DFT results

r²SCAN run on (100) Cu3Sr2O5 surface (space group Cmmm), Cu3Sr2O5 termination above Cu3Sr2O5, from the bulk band edges finished: electron affinity = 3.8 eV
r²SCAN+rVV10 run on IrLaBa (space group P-3m1) finished: exfoliation energy = 23.0 meV/Å², exfoliation energy = 71 meV/atom, exfoliation energy from a better stacking = 29.4 meV/Å², layer states at Fermi level = 0.61 per eV per atom, layer work function = 2.45 eV
r²SCAN run on (011) ZrCuKSe3 surface (space group Cmcm), Cu termination above 2 Se finished: work function = 4.5 eV
r²SCAN run on CaTa2O6 (space group Pm-3), (100) surface, ending in half a plane of CaO2 over O, from the bulk band edges finished: ionization potential = 7.2 eV
r²SCAN+U run on (10-2) Tutton's salt Cs2Fe(SO4)2·6H2O surface, H (out of OH) termination above O, 2 H, H, O (out of OH) and OH, from the bulk band edges finished: electron affinity = 1.0 eV
r²SCAN run on (0001) diiron silicide surface (space group P-3m1), Fe termination above Si finished: work function = 3.9 eV
r²SCAN run on (001) IrSr2Si3 surface (space group Fmmm), half a plane of Sr termination above 2 Si finished: tensile surface stress averaged over directions = -0.9 N/m
r²SCAN+rVV10 run on AlPdBa2 (space group R3m) finished: layer thickness between outermost nuclei = 4.24 Å, layer strain when freed = 2.2 %, layer spacing in the crystal = 8.82 Å, shortest contact between layers = 5.01 Å
r²SCAN run on Al3GaO6 (space group P-1), Al–Ga antisite pair, charge: 0 finished: energy to exchange two nearby atoms = 0.01 eV
HSE06 run on InGaZnO4 (space group P2/m), Al on Zn's site next to N on O's site, an ordered alloy finished: metastable transition level above valence band (+4/+3) = 0.27 eV, metastable transition level below conduction band (+4/+3) = 2.71 eV, metastable transition level above valence band (+3/+2) = 0.33 eV, metastable transition level below conduction band (+3/+2) = 2.65 eV, metastable transition level above valence band (+2/+1) = 0.53 eV, metastable transition level below conduction band (+2/+1) = 2.45 eV
r²SCAN with HSE06 band edges run on BaNO3Cl (space group Pnma), S substitutional on Cl (S_Cl) finished: transition level above valence band (0/-1) = 2.88 eV, transition level below conduction band (0/-1) = 2.02 eV
HSE06 run on hafnium tungstate (space group P213), W on the Hf site (W_Hf) finished: transition level above valence band (+2/+1) = 2.77 eV, transition level below conduction band (+2/+1) = 2.67 eV, transition level above valence band (+1/0) = 3.42 eV, transition level below conduction band (+1/0) = 2.02 eV, transition level above valence band (0/-1) = 4.19 eV, transition level below conduction band (0/-1) = 1.25 eV